Simulation summary

Within r²SCAN, Ti substituting for Al in In4AlSb5 (I-4) (1 in 4) (remark: doubtful) is found to have a substitution energy of 0.73 eV.

Within vdW-DF2, Pd at the Pt position in rhombohedral Ti$_{2}$Pt$_{3}$Cu$_{3}$ (R32) (substitution level 1/12) (remark: doubtful: it includes the strain energy of another functional's geometry) is found to have a substitution energy of 0.47 eV.

Within rVV10, Fe substituting for Ta in TaPtS2Se2 (P3m1) (1 in 4) is found to have a substitution energy of 1.53 eV.

Within r²SCAN, Al substituting for Ga in AgCd2GaS2Se2 (Pm) (1 in 4) is found to have a substitution energy of -0.88 eV.

Within GGA-PBEsol, Sc at the Nb position in tetragonal MgNbPd$_{6}$ (P4/mmm) (substitution level 1/4) is found to have a substitution energy of -1.11 eV.

Cu substituting for Zn (site 5 of 6) in Zn6STe5 (Pm) (1 in 12) was studied in vdW-DF-cx (remark: doubtful: it includes the strain energy of another functional's geometry), where its substitution energy equals 0.98 eV.

Hf at the Y position in orthorhombic CaY$_{2}$O$_{4}$ (Cmcm) (substitution level 1/8) was studied in MACE-MPA-0+D3(BJ) (machine-learned potential), where its substitution energy equals -0.06 eV.

Within HSE06, I at the S position in tetragonal PtS (P4$_{2}$/m) (substitution level 1/16) is found to have a substitution energy of 2.64 eV.